DFT results

* Heusler MnCo2Si (space group Fm-3m), Ga substituting for Si, 1 in 8: GGA-PBEsol density of states within about 0.4 eV of the Fermi level 0.391 states/eV per atom, spin polarisation near the Fermi level 66.80 %, net spin moment of the cell 39 μB, largest spin moment on one atom 2.924 μB
* NbV2C (space group Cmcm): HSE density of states within about 0.4 eV of the Fermi level 0.331 states/eV per atom
* ZrTiSe3Te (space group P3m1): HSE06+D3(BJ) (remark: doubtful) density of states within about 0.4 eV of the Fermi level 0.166 states/eV per atom
* MgY2 (space group P4/mmm), Ca substitutional on Y (13-fold site), site fraction 1/16: r²SCAN density of states within about 0.4 eV of the Fermi level 1.219 states/eV per atom